triclinic PtRu3Sb10Te2 in P1, temperature: 300, grain: 50 / Boltzmann equation in PET-MAD, on a structure that the potential relaxed and DFT didn't / mean phonon thermal conductivity κph at 300 K and 50 nm grain size from the Boltzmann transport equation with a machine-learned interatomic potential 2.59 W/(m·K)